Calculated properties

Within ωB97M-V//r2SCAN+rVV10, HfI4 adsorbed on amorphous Al2O3 with 7.2 OH per nm² (1.11 nm² cell) (remark: not checked against measurements; includes a surface proton's move; one patch of a glass that a learned potential made; the slab has a lower form) is found to have an E_ads of the molecule (negative = bound) of -2.78 eV.

Within HSE06 ΔSCF on r2SCAN+rVV10 geometries, a Si atom (in Cl4Si2; bonded to 3 Cl and Si, and to N of the surface) of the adsorbed product of the step N-H* + N-Si(SiCl3)Cl2* → (N)2Si(SiCl3)Cl* + HCl (earlier: Si2Cl6 binds at N-H and loses Cl as HCl; SiCl3 = trichlorosilyl) on β-Si3N4 (0001) facet functionalized with NH2 at 6.0/nm² and NH at 6.0/nm² (adsorption density 0.67 nm⁻²) (remark: not checked against measurements; the product may have lower forms) is found to have a Si 2p3/2 core-electron binding energy shift (ΔCEBE) relative to Si bound to 3 Cl and Si in an isolated Si2Cl6 molecule of -3.12 eV.

the reaction NiCl2* + H* → NiCl* + HCl* on Ni/Si-terminated NiSi(111) was studied in harmonic transition-state theory on optB88-vdW//rev-vdW-DF2 (remark: the same calculation in rev-vdW-DF2 missed its lab check on barriers; the saddle is only one stage's, and another may be higher; DFT didn't follow the whole path), where its log10 of the reverse rate constant in s⁻¹ at 300 °C, per site at unit coverages equals 12.2.

Within r2SCAN meta-GGA, interstitial Co in monoclinic HfO2 [P21/c] (net spin 2 μB at charge +1 and 1 μB at charge 0, in a metastable form at charge +1) (remark: the host also self-traps holes; from an extrapolated curve; such barriers missed their lab check, and real ones can be far lower) is found to have a classical hole trapping barrier from configuration-coordinate potential energy curves, defect charge 0 before capture of 2.00 eV.

Hf0.5Zr0.5O2:Al (6.25 cat%) in the monoclinic P21/c phase with compensating V_O on 1.56% of sites (epitaxial constraint: polar phase (001), biaxial strain 0%, orientation of lowest energy for this phase, 1 SQS, Hf15Zr15Al2O63) was studied in DFT (PBEsol) (remark: not checked against measurements), where its shortest axis of the pseudocubic unit cell equals 5.014 Å, its intermediate pseudocubic lattice parameter equals 5.230 Å and its length of the longest pseudocubic cell edge equals 5.264 Å.

Within HSE06 on r2SCAN+rVV10 geometries, layered hexagonal AlN alloyed with Zn and Ta (4.17% and 2.08% of the cation sublattice, respectively), flat layers imposed (stress-free, Al45Zn2TaN48 SQS supercell, one configuration) (remark: this method missed its lab check) is found to have a calculated E_gap (counting any defect levels) of 3.34 eV.

an isolated neutral Cl–Cr atom pair (lowest electronic state found, relative to the separated-atom limit) was studied in scalar-relativistic MP2 (remark: not checked against measurements; less sure, as one determinant describes the pair poorly), where its interatomic potential energy U(r) at r = 2 Å equals -3.009 eV.

An O atom (bonded to 1 In and 2 Ga; 3.33 Å from the defect) at interstitial H (charge -1; as H on metal; nearest metals In at 1.8 Å, Ga at 2.7 Å, Ga at 2.7 Å, Zn at 2.8 Å and Zn at 2.9 Å) in amorphous 1:3:2 indium-gallium-zinc oxide was studied in LAK on r2SCAN geometries (remark: such values missed their lab check; a learned potential made the glass; usually not the lowest form at this charge), where its ¹⁷O QCC (C_Q) equals 4.45 MHz.

the aqueous cleavage of the Sn-O bond of Sn(OH)3-OSn(OH)2CH3 (a cluster model of a tin-oxo resist) by OH⁻ (explicit solvation by 3 extra waters, 1 molar etchant, hydrolytic mechanism) was studied in ωB97M-V/SMD//B3LYP-D4 (remark: this method missed its lab check; the metal has fewer neighbors than in many solids, so may react far more easily than its film; the metal may hold too few waters; ωB97M-V's barriers on metals are below measured ones; forms with a further bridge, which can be much lower, were left out), where its Gibbs free energy barrier at 25 °C (largest rise from the reactants or any preceding minimum) equals 27.4 kJ/mol and its log10(k_Eyring/s⁻¹) per bond at 25 °C with 1 mol/L etchant equals 8.0.

YAlO3 perovskite (SG Pnma, relaxed to σ_ij = 0, pseudocubic a ≤ b ≤ c, one domain, 0 K, fixed strain) was studied in DFT (PBEsol) (remark: not checked against measurements), where its ε_r along c between E = −1 and +1 MV/cm equals 17.1, its induced polarization along c at 1 MV/cm equals 1.43 μC cm⁻² and its energy stored per unit volume in a 1 MV/cm field parallel to c equals 0.72 J/cm³.

an isolated neutral F–Ge atom pair (lowest electronic state found, relative to the separated-atom limit) was studied in scalar-relativistic ωB97M-V (remark: not checked against measurements), where its interatomic potential energy U(r) at r = 0.45 Å equals 784.3 eV, its interatomic potential energy U(r) at r = 0.5 Å equals 573.2 eV, its interatomic potential energy U(r) at r = 0.6 Å equals 325.5 eV, its interatomic potential energy U(r) at r = 0.7 Å equals 196.0 eV, its interatomic potential energy U(r) at r = 0.8 Å equals 117.9 eV and its interatomic potential energy U(r) at r = 0.9 Å equals 67.42 eV.

The point defect Cl_Se in 2H-MoSe2 was studied in DD-RSH-CAM (remark: a charge may not be stable; this method missed its lab check), where its lowest stable defect charge state equals -1 e.